RuLu2LiO6 [P2_1/c, No. 14] | r²SCAN | spin polarisation of a current along its best direction: 0.0 % | largest altermagnetic splitting: 0.00 eV | mean altermagnetic splitting: 0.000 eV | lead of the best altermagnetic order over the best other: -0.3 meV per magnetic atom
Fe2K6O5 [Cm, No. 8] | r²SCAN | spin polarisation of a current along its best direction: 0.0 % | largest altermagnetic splitting: 0.00 eV | mean altermagnetic splitting: 0.000 eV
NaMnN2 [I-42d] | r²SCAN | spin polarisation of a current along its best direction: 0.0 % | largest altermagnetic splitting: 0.00 eV | mean altermagnetic splitting: 0.000 eV | lead of the best altermagnetic order over the best other: -113.3 meV per magnetic atom
MnCsCl3 [R-3m, No. 166] | r²SCAN+U | spin polarisation of a current along its best direction: 0.0 % | largest altermagnetic splitting: 0.00 eV | mean altermagnetic splitting: 0.000 eV